cubic PtAl (P2$_1$3), Pt vacancy
functional: r²SCAN
remark: this method missed its lab check on diffusion in compounds
diffusion energy barrier: 2.40 eV
Q (formation plus migration), stoichiometric crystal at 300 °C: 3.95 eV

a 4-atom Ta cluster on bare TiN(111), ending in Ti, lowest form found, unreacted with the surface
functional: RPBE
remark: the same calculation in r2SCAN+rVV10 missed its lab check; the slab's magnetism may be an artefact
energy per metal atom referenced to the bulk phase of the metal: 0.97 eV
per-atom atomisation energy of the adsorbed cluster into gas-phase atoms, leaving the clean slab: 6.51 eV
energy cost of dividing into two surface-bound clusters with 2 and 2 atoms: 1.34 eV